First-principles data

| Crystal | Symmetry | Case | Theory | Remark | Mean electron mass [m_e] |
|---|---|---|---|---|---|
| NaBiSSe | R3m | - | PBEsol | - | 0.19 |
| cadmium chloride (CdCl₂) | R3̄m | 2D sheet, 2-layer stack | PBE+D3(BJ) | - | 0.41 |
| Ga₃B₃As₂N₄ | Cm | - | PBEsol | - | 0.45 |
| CdZnNbVO₇ | P1 | - | PBE | - | 1.83 |
| Ga₂TeSe | P6₃mc | 2D sheet, number of layers: 1 | r2SCAN+D3(BJ) | - | 0.17 |
| Pb₂SnSiCl₁₂ | C2 | - | r2SCAN+D3(BJ) | doubtful | 1.61 |
| α-germanium monosulfide | - | 2D sheet, 3-layer stack | GLLB-SC | - | 0.49 |
| Sb₄S₃Te₃ | P2₁/m | - | r2SCAN | - | 0.23 |
| Al4PAs2Sb | R3m | - | PBE | doubtful | 0.34 |
| InGaS₂ | P6₃mc | - | PBE+D3 | - | 0.16 |
| NaLiLa₂Ti₄O₁₂ | I4/mmm | - | PBEsol | doubtful | 0.60 |
| Sc6In2GaN9 | P-31m | - | PBE | - | 0.49 |
| BiSbSe₂Te | R3m | - | PBE+D3(BJ) | - | 0.12 |
| Be₂Zn₃SeSTe₃ | Pm | - | GLLB-SC | - | 0.18 |
| Y₄Ga₃AlN₈ | Pm | - | LAK | - | 0.29 |
| InScO₃ | C2/m | - | PW91 | - | 0.41 |